AlTa2W5 (Pm) was studied in AM05 (remark: doubtful: it includes the strain energy of another functional's geometry), where its ΔEf equals 0.00 eV/atom. KNaGe2As2 (P3m1) was studied in r2SCAN, where its ΔEf equals -0.38 eV/atom.